Compound  Space group  Method  Real permittivity ε′ at 633 nm  ε2 at 633 nm
PtSrGe  I41md, #109  DFT (r2SCAN)  -4.0  10
IrNi2Co2  C2/m, #12  DFT (r2SCAN)  -9.7  27
InRh2Sc  Fm-3m, #225  DFT (r2SCAN)  -3.9  14
YRh3H6  R32  DFT (r2SCAN)  -1.6  13
Cu2Pd6Mg  P-3m1, #164  DFT (r2SCAN)  -9.9  17
SnAu4BaSb2  P4/mmm, #123  r2SCAN+rVV10  -3.8  25
GaIr2TiY  I-4m2, #119  DFT (r2SCAN)  11  16
PtSrN  P42/mmc, #131  DFT (r2SCAN)  -0.17  2.9
Ru3MnZr4  P4/mmm, #123  DFT (r2SCAN)  3.1  22
Y2PdZn  P4/mmm  DFT (r2SCAN)  -2.6  9.1
SnRhV6  Pm-3, #200  DFT (r2SCAN)  -8.2  34
Sc2MoRu5B2  P4/mbm  DFT (r2SCAN)  16  32
In3CuSr4  Pmm2, #25  DFT (r2SCAN)  -4.0  10
AuCu2Pt8  C2/m, #12  DFT (r2SCAN)  -21  25
AuZr6C4  Cmcm, #63  DFT (r2SCAN)  4.9  13
Ni2FeV  P4/mmm, #123  DFT (r2SCAN)  0.65  44